YAs (Fm-3m), lattice fixed to that of YSb / GGA-PBEsol / calculated bandgap energy 0.0 eV